crystal; case; theory; optical reflectance for 705 nm light [%]; −Re(ε)/Im(ε) at a wavelength of 705 nm; lightness in CIE L*a*b* colour space; CIE a*; colour coordinate b*; metric chroma (C*)
CdI2-type ZrTe2; wavelength: 705, thickness: 10; r2SCAN+D4; 54; 0.32; 66; 13; 17; 21